Computed values

Cr3Si-type Nb₃Si, antimony substituting for silicon, 1 in every 8 substituted / SevenNet-l3i5 (machine-learned potential) / substitution energy E_sub: 0.50 eV
monoclinic CaRhZn in C2/m, #12, cadmium substituting for zinc, 1 in every 12 substituted / vdW-DF3-opt1 (remark: doubtful: it includes the strain energy of another functional's geometry) / substitution energy E_sub: 0.42 eV